formula  space group  case  functional  mean atomic volume [A^3/atom]
Ge3Si5  Cm  -1.5% (100) biaxial strain  r²SCAN  21.5